First-principles data

Task: estimate the r2SCAN+rVV10 result for a single Mo adatom on unpassivated W-terminated WC(0001).
Answer: closest W separation at the energetically most favourable adsorption site 2.52 Å, elevation above the unadsorbed surface's outermost atom at the energetically lowest site 1.89 Å, Bader charge at the most stable site -0.06 e and size of the adatom's Hirshfeld spin moment at its lowest-energy binding site 0.00 μ_B